DFT results

According to MACE-MPA-0 (machine-learned potential), PtCuSn2 (010) (No. 58) (14.3 Å film) has a surface energy per unit area of 0.7 J m⁻².